DFT results

- C segregated to the coincidence interface between W(001) and TiN(001), most stable site, one solute atom per 0.80 nm², matched at 8:9 surface cells, rotated by 45°, TiN strained by -0.2% and -0.2%: DFT (r2SCAN) (remark: an idealized interface, with no sites tried inside the TiN) shortest C-W distance from the solute 1.94 Å, shortest C-Ti distance from the solute 2.18 Å, Bader charge of the C solute -1.57 e, Voronoi volume of the C solute 11.1 Å³